Sr2HfZrO6 [I4/m] / GGA-PBE / calculated E_g (direct) 3.960 eV
MgSn2CdS4 [Cmmm] / GGA-PBE / V/N 22.3 Å³ per atom
ordered Sn₀.₅Ge₀.₅ [C2/m, #12], biaxially strained by +2.25% in the (001) plane, cell otherwise fixed / GGA-PBEsol / density of states at the Fermi level 0.524 states/eV per atom / energy relative to the unstrained structure 10.08 meV per atom / average in-plane stress (tensile positive) 2.989 GPa
ordered Ga₀.₅Al₀.₅N [P3m1, #156], ordered, space group P3m1, 50% unlike pairs / LDA (remark: doubtful: it includes the strain energy of another functional's geometry) / energy measured from that of the P3m1 ordering with an unlike-pair fraction of 25% 0.175 meV per atom